Calculated properties

Na4H4TeS3 (space group Cm, monoclinic) / r²SCAN+D3(BJ) (remark: without LO-TO splitting) / ω_max(Γ) 4310 cm-1
Cs2SrMgBr6 (space group Fm-3m) / CAM-B3LYP (remark: without LO-TO splitting) / ω_max(Γ) 207 cm-1
K2PbF2Cl2 (space group I4/mmm, tetragonal) / HSE06+BSE / binding energy of the lowest zero-momentum exciton 0.778 eV / energy of the lowest optically active exciton 3.724 eV / index of refraction n at a wavelength of 589 nm accounting for electron-hole attraction 1.892
Au2Al2S3Se (space group C2, monoclinic) / r²SCAN / ρ_calc 5.911 g/cm^3 / mean nearest-neighbour distance 2.312 Å / a-axis length 11.83 Å / lattice constant b 5.815 Å / lattice parameter c 5.837 Å / angle β between the conventional lattice vectors a and c 119.3 deg
Zr2MoCN (space group C2) / PBEsol+DMFT / maximum long-time d-shell magnetic moment in the paramagnetic phase 0.085 μ_B / max. instantaneous d moment 1.743 μ_B / quasiparticle mass renormalization 1.043
corundum V2O3 (space group R-3c, rhombohedral), +2% (11-20) biaxial strain / GGA-PBEsol / a-axis length 4.824 Å / lattice parameter c 14.51 Å / ρ_calc 5.209 g/cm^3 / mean nearest-neighbour distance 1.957 Å / shortest O–neighbor distance in the first coordination shell 1.955 Å / distance from oxygen to the furthest atom in its first coordination sphere 2.027 Å [expt.: unstrained V2O3 (corundum, R-3c): a = 4.952, c = 14.005 Å (298 K); unstrained V2O3 (karelianite, R-3c): density = 5.0216 g/cm³ (X-ray density)]
CdNi2Si2 (space group I4/mmm, tetragonal) / HSE (remark: doubtful: it includes the strain energy of another functional's geometry) / E_f -0.16 eV atom⁻¹
ScMnRhPt (space group F-43m, cubic) / LDA / E_f -0.55 eV atom⁻¹
NiSiP (space group F-43m) / LDA / DOS near EF (about ±0.2 eV) 0.572 states/eV per atom / avg. Fermi velocity vF 5.360 10⁵ m/s
Ga5Al3N7As (space group P3m1) / GGA-PBEsol / volume 12.2 Å3/atom
Mg6HfZr2In3 (space group C2/m) / r²SCAN / volume 21.3 Å3/atom
Ca3PbF8 (space group Pm-3m, cubic) / PET-MAD-S 1.6 (machine-learned potential) / transverse wave speed cT in a polycrystalline solid 2.858 km s⁻¹ / elastic Debye temperature θD 390.0 K
Sc6OsRu3Au2 (space group I4mm, tetragonal) / PET-OMAD-S (machine-learned potential) / volume 16.8 Å3/atom
Fr2MoAgCl6 (space group Fm-3m, cubic), lattice fixed to that of Fr2MoAgBr6 / r²SCANh / computed VBM–CBM gap 2.32 eV
Al3B2P3N2 (space group R3m) / optB86b-vdW / DOS near EF (about ±0.2 eV) 0.114 states/eV per atom
InAl3AsSb3 (space group R3m, rhombohedral) / LDA / lowest ω_opt(Γ) (< 0 if imaginary) 53.63 cm-1
CsBiS2 (space group R3m) / optB88-vdW / lowest ω_opt(Γ) (< 0 if imaginary) 46.02 cm-1
SrGa4O7 (space group C2/c), +1.5% uniaxial strain along [010] / r²SCAN / strain energy Es 1.219 meV per atom / stress along the uniaxial loading direction (positive for tension) 1.859 GPa
Cu2ZnI2Cl2 (space group Cmm2) / r²SCAN+SOC / average electron effective mass 0.28 mₑ
AgCs2AlF6 (space group Fm-3m), on the lattice of AgTl2AlF6 / DD-RSH-CAM / computed smallest valence-to-conduction band gap at the same k-point 9.090 eV
MgCd3ZnTe5 (space group R3m, rhombohedral) / GGA-PBEsol / elastic constant C13 27.98 GPa / elastic constant C33 70.27 GPa / elastic constant C44 12.48 GPa / νH 0.342 / vL (polycrystal) 3.354 km s⁻¹ / transverse wave speed cT in a polycrystalline solid 1.643 km s⁻¹
Ir2PdGa (space group P4/mmm, tetragonal) / r²SCAN / DOS near EF (about ±0.2 eV) 0.718 states/eV per atom / avg. Fermi velocity vF 3.793 10⁵ m/s
Sr3InO (space group Pm-3m, cubic), under biaxial strain of +2% in the (001) plane, other dimensions fixed / AM05 / DOS near EF (about ±0.2 eV) 0.920 states/eV per atom / strain energy Es 4.972 meV per atom / average of the two in-plane principal stresses (tension taken as positive) 1.503 GPa
Nb2VSi2 (space group P4/mbm, tetragonal) / AM05+SOC / DOS near EF (about ±0.2 eV) 0.789 states/eV per atom